{"formula": "interstitial O near the interface of amorphous Al2O3 on bixbyite In2O3(001)", "case": "7.5 Å into the bixbyite In2O3 from interface 1, bonded to 1 In + 2 O at charge +2, bonded to 4 In at charge -2", "xc": "HSE06", "remark": "one site in one model; shallow levels aren't counted; the defect moves or rebonds away from this site; its depth differs with its charge", "energetically favoured defect charge with the Fermi level at the VB edge of bixbyite-type In2O3 [e]": 2, "stable charge state with the Fermi level at the conduction band minimum of bixbyite In2O3 [e]": -2}